DFT results

- eta2-AlCu (100), 10.8 Å film: DFT-PBEsol surface formation energy 1.75 J m-2
- Tl2BiAsCl8 (Immm): DFT-PBEsol formation energy from the elements -0.88 eV atom⁻¹
- trigonal FeCo2 (0001) (P-3m1, trigonal), 18.2 Å film: DFT-PBEsol mean NN distance 2.448 Å, slab thickness between the outermost nuclei 16.12 Å, shortest interatomic distance 2.438 Å
- orthorhombic CdZnSiO4 (I2_12_12_1, orthorhombic): PBEsol+D3(BJ) calculated largest spacing between adjacent energy levels near the Fermi level 2.166 eV, calculated energy gap between occupied and unoccupied states 2.166 eV